Crystal; Symmetry; Case; Theory; Atomic volume [A^3/atom]
CdCuGeSiO6; No. 146; -; GGA-PBEsol; 10.1
Ti2Pt2SiGe; No. 115; ε_[100] = -3.6%, uniaxial; GGA-PBE; 17.3